orthorhombic NiPdGe2O8 (Imm2, orthorhombic) | PBEsol+DMFT | calculated bandgap energy: 0.82 eV
monoclinic C2H2N6O4 (P21/c, monoclinic), at 6 gigapascals | DD-RSH-CAM | calculated bandgap energy: 6.53 eV
trigonal Cs2LiCrH6 (cesium lithium chromium hydride) (P-3m1, trigonal), FM spin arrangement | HSE | calculated bandgap energy: 4.72 eV
orthorhombic MoPtGa intermetallic (Cmmm, orthorhombic), uniaxial strain ∥ [100]: +2%, transverse dimensions constant | HISS+SOC | calculated bandgap energy: 0.00 eV